Computed values

Formula & Space group & Method & Result \\
\hline
tetragonal CaTa$_2$Ni$_4$ & No. 139 & r2SCAN & net magnetization 0.00 μB per atom \\
monoclinic PtGa$_2$SiS$_6$ & No. 14 & r2SCAN+rVV10 & mean atomic volume 20.7 Å³ per atom \\